First-principles data

When Fr2NiH4 [I4/mmm] (at 1.5 GPa) is calculated with r²SCAN+rVV10, the electron band mass is 0.45 m₀. We ran PBEsol+SOC on HfTiCl6 [Fm-3m] and found that its D(E) averaged from about 0.2 eV below to about 0.2 eV above EF is 0.592 states/eV per atom, its largest local spin magnetic moment μ_spin is 1.411 μ_B and its largest absolute orbital contribution to an atom's magnetic moment is 0.073 μ_B. When Sr2CoAl [R3m] is calculated with PBEsol, the B0 is 25 GPa. When PdZnIn4 [P4/mmm] is calculated with PET-OMat-S (machine-learned potential), the minimum optical phonon frequency ω_min at the Γ point (imaginary modes negative) is 64.47 cm-1. We ran GLLB-SC on Li7TaO6 [R3] (-0.5% biaxial strain in the (10-10) plane) (remark: doubtful) and found that its electron band mass is 3.78 m₀. We ran GW (G0W0 from PBE) on GaAl6P4As3 [R3m] and found that its calculated VBM–CBM gap is 1.97 eV. We ran PBEsol on In3AlP4 [R-3m] (-3% uniaxial strain along [0001]) and found that its atomic volume is 19.0 Å^3/atom. We ran rev-vdW-DF2 on PdSeBr [C2/m] and found that its calculated VBM–CBM gap is 0.51 eV. We ran PBEsol+SOC on CsUAuS3 [Cmcm] and found that its magnetic moment per atom is 0.28 μ_B/atom. We ran PBEsol on Ba2VO3H [Immm] and found that its formation energy is -2.21 eV atom⁻¹. We ran PBEsol on Cd3BeSeTe3 [P3m1] (remark: without LO-TO splitting) and found that its highest phonon wavenumber at q = 0 (without LO–TO splitting) is 455 cm-1. When C4H4Cl2HgN2O [P2_1/c] (at 1.5 GPa) is calculated with HSE06+D3, the calculated VBM–CBM gap is 3.90 eV. We ran rVV10 on Sn2SSe3 [Cm] and found that its minimum optical phonon frequency ω_min at the Γ point (imaginary modes negative) is 41.75 cm-1. We ran LDA on Co3CuAl2 [P3m1] (at 1.5 GPa) (remark: doubtful) and found that its calculated VBM–CBM gap is 0.00 eV. When MnCr6Al6 [Immm] is calculated with r2SCAN, the D(E) averaged from about 0.4 eV below to about 0.4 eV above EF is 0.647 states/eV per atom and the largest local spin magnetic moment μ_spin is 3.844 μ_B. We ran B3LYP on Cu2SiSe3 [Cc] (+1.5% biaxial strain in the (010) plane) and found that its calculated min. direct gap is 1.622 eV.